Computed values

We ran r2SCAN on an interstitial H atom near the interface of a GeO<sub>2</sub> layer on Ge(110) (0.9 Å into the amorphous GeO2 from interface 2, bonded to 1 O at charge +1, bonded to 1 O at charge -1) (remark: one site in one model; a metastable level in HSE06; includes a wider rearrangement of the stack; the H stays a proton, with its electrons on the stack's own atoms; the same calculation in HSE06 missed its lab check) and found that its ε(0/-1) − E<sub>VBM</sub>, Ge is 0.19 eV.
When an interstitial H atom near the interface of a HfO<sub>2</sub> layer on Ge(001) (3.8 Å into the amorphous HfO2 from interface 1, the upper (001) face of Ge against HfO2, bonded to 1 O at charge +1, bonded to 3 Hf at charge -1) is calculated with HISS (remark: one site in one model; one charge is only metastable; includes a wider rearrangement of the stack; its rebonding leaves an atom further out short of a bond; its depth differs with its charge; the same calculation in HSE06 missed its lab check), the ε(+1/0) − E<sub>VBM</sub>, Ge is 2.55 eV and the ε(+1/-1) − E<sub>VBM</sub>, Ge is 1.42 eV.